Computed values

We ran r²SCAN+rVV10 on the reaction Cr(acac)3* + 3 H* (on O) → Cr vacancy holding 3 H + Cr(acac)3(g) at a top Cr atom (originally bonded to 5 O) on unpassivated Cr$_{2}$O$_{3}$(01-12) surface (1.32 nm² surface cell) (remark: not checked against measurements; a state may be metastable; crowded by its periodic images) and found that its desorption energy (E$_{des}$) of the etch product is 3.52 eV.

When the reaction Ga(CH3CN)2* + 3 F* → Ga vacancy + GaF3(CH3CN)2(g) at a top Ga atom (originally bonded to 3 F and 2 O) on fluorinated (010)-oriented beta-phase Ga$_{2}$O$_{3}$, fluorine areal density 11.6×10¹⁴ cm⁻² (1.37 nm² surface cell) is calculated with RPBE//r²SCAN+rVV10 (remark: not checked against measurements; a state may be metastable; the surface is metastable, as it has a lower form), the desorption energy (E$_{des}$) of the etch product is 1.22 eV.